Computed values

Compound & Symmetry & Case & Functional & Remark & Substitutional energy [eV] \\
\hline
KNCO & R3m & silicon-on-nitrogen substitution, 1/16 substitution & LDA & doubtful: it includes the strain energy of another functional's geometry & 4.8 \\
Ti$_5$Ge$_3$N & P6$_3$/mcm & sulfur-on-nitrogen substitution, 1/4 substitution & PBEsol & - & 1.1 \\
Ti$_2$Ta$_2$Ge$_3$Si$_5$ & C2 & indium-on-silicon substitution (next to 4 Ge, 5 Si, 3 Ta and 2 Ti), 1/10 substitution & HSE06 & doubtful: it includes the strain energy of another functional's geometry & 1.2 \\
chalcopyrite CdGeP$_2$ & I$\bar{4}$2d & boron-on-germanium substitution, 1/8 substitution & HSE06 & doubtful: it includes the strain energy of another functional's geometry & 1.4 \\
triclinic BiTaO$_4$ & - & rhodium-on-tantalum substitution (site 1 of 2), 1/4 substitution & r2SCAN-L & doubtful: it includes the strain energy of another functional's geometry & 8.8 \\
D019 MoCo$_3$ & - & aluminum-on-molybdenum substitution, 1/6 substitution & PBEsol & - & -0.4 \\
AlB2-type ZrB$_2$ & - & aluminum-on-boron substitution, 1/16 substitution & r²SCAN & - & 3.3 \\
Pd$_4$Si & Fdd2 & tin-on-silicon substitution, 1/6 substitution & TM & doubtful: it includes the strain energy of another functional's geometry & 0.2 \\
MnFeRh$_4$Al$_2$ & P4/mmm & magnesium-on-manganese substitution, 1/4 substitution & r2SCAN+rVV10 & - & 0.0 \\
CaAg$_6$Ga$_4$ & P$\bar{6}$m2 & cadmium-on-gallium substitution (9-fold site), 1/12 substitution & r²SCAN & - & 0.2 \\
MgCdZnSe$_3$ & P3m1 & arsenic-on-selenium substitution (next to 1 Cd and 3 Mg), 1/12 substitution & LDA & doubtful: it includes the strain energy of another functional's geometry & 2.5 \\
Ca$_2$SnO$_4$ & Pbam & iridium-on-tin substitution, 1/4 substitution & LDA & doubtful: it includes the strain energy of another functional's geometry & 3.7 \\
Sr$_3$Sn$_2$O$_7$ & Cmcm & rubidium-on-strontium substitution (5-fold site), 1/6 substitution & r²SCAN & - & 5.3 \\
Fe2AlB2 & P4/mbm & Cd substituting for Al, 1 in 6 & r²SCAN & - & 3.3 \\
Sr$_2$CdAsSb & Cmc2$_1$ & selenium-on-antimony substitution, 1/6 substitution & optB88-vdW & doubtful: it includes the strain energy of another functional's geometry & -0.8 \\
ZrTi$_2$N$_3$ & P$\bar{3}$m1 & carbon-on-nitrogen substitution (site 4 of 4), 1/24 substitution & HSE06 & - & 1.6 \\
MgSc$_3$Ru$_2$ & P4/mmm & nickel-on-ruthenium substitution, 1/8 substitution & HSE06 & doubtful: it includes the strain energy of another functional's geometry & 0.5 \\
Y$_2$RuAgC & P4/mmm & cadmium-on-silver substitution, 1/6 substitution & r²SCAN & - & -0.2 \\
CrNi$_8$ & I4/mmm & zinc-on-nickel substitution (next to 1 Cr and 11 Ni), 1/24 substitution & BEEF-vdW & doubtful: it includes the strain energy of another functional's geometry & -0.3 \\
W$_2$MoAl & P4$_2$/mmc & zinc-on-aluminum substitution, 1/8 substitution & r2SCAN+SOC & doubtful: it includes the strain energy of another functional's geometry & 1.0 \\
monoclinic Y2O3 & C2/m & As substituting for O (site 5 of 5), 1 in 18 & SevenNet-0+D3(BJ) (machine-learned potential) & - & 6.7 \\
Ag$_2$CdSiS$_2$Se$_2$ & C2 & calcium-on-silver substitution, 1/8 substitution & r²SCAN & - & -2.1 \\
2H-Ge & - & hydrogen on a lattice site, 1/48 substitution & r²SCAN & - & 2.3 \\
Ba$_2$LaTaO$_6$ & R$\bar{3}$ & platinum-on-tantalum substitution, 1/4 substitution & PBEsol & - & 8.9 \\
Cu$_2$CrGaO$_4$ & C2/m & lead-on-copper substitution, 1/8 substitution & LDA & doubtful: it includes the strain energy of another functional's geometry & 1.0 \\
CdIn$_4$Sb$_4$S & Cm & germanium-on-antimony substitution (site 4 of 4), 1/12 substitution & LDA & doubtful: it includes the strain energy of another functional's geometry & 0.9 \\
In3GaSe4 & R3m & Br substituting for Se (site 3 of 4), 1 in 16 & SevenNet-l3i5+D3(BJ) (machine-learned potential) & - & -0.1 \\
rhombohedral silver fulminate (AgNCO) & - & germanium-on-carbon substitution, 1/6 substitution & r2SCAN+D3(BJ) & doubtful: it includes the strain energy of another functional's geometry & 0.6 \\
HfPdGe & P31m & antimony-on-germanium substitution (next to 6 Hf and 3 Pd), 1/9 substitution & r²SCAN & - & 0.8 \\
MgAu$_8$Al$_2$ & P$\bar{1}$ & mercury-on-aluminum substitution, 1/6 substitution & TM & doubtful: it includes the strain energy of another functional's geometry & 1.2 \\
SrPuO$_4$ & R$\bar{3}$m & phosphorus-on-oxygen substitution (4-fold site), 1/16 substitution & HSE06 & doubtful: the cells may be in different spin or electronic states, so their differences needn't come from the stated change & 6.1 \\
TaMoN & P4/nmm & Sc substituting for Ta, 1 in 8 & r2SCAN+SOC & - & -1.7 \\